DFT results

compound	space group	system	theory	result
CdMnGeO4	Pnma	-	r²SCAN+U+rVV10	E_f -1.8 eV/atom
CoPdZrO6	Pca2_1	-	r²SCAN+U	mass per unit volume 6.43 g/cm³; energy relative to competing phases 89 meV/atom; DOS at EF 0.04 per eV per atom
YFe3Si2	P6/mmm	(10-10) facet	DFT (r2SCAN)	surface energy 2.0 J m⁻²
Ti2Zn3Si	Cmmm	-	DFT (r2SCAN)	E_f -0.3 eV/atom
Cs4LiInSn3	P-1	-	hybrid DFT (HSE06)	calculated E_gap 1.1 eV
Cs3MgCo2FeO8	P-4	-	hybrid DFT (HSE06)	calculated E_gap 2.9 eV
Mn3TaN4	P-43m	(110) facet	DFT (r2SCAN)	surface energy 1.8 J m⁻²
CdCr2SeS3	Imm2	-	hybrid DFT (HSE06)	mass per unit volume 4.60 g/cm³; energy relative to competing phases 8 meV/atom